Task: estimate the r2SCAN with HSE06 band edges result for Ti₅Ge₃/silicon (001).
Answer: electron barrier 0.333 eV and hole barrier 0.786 eV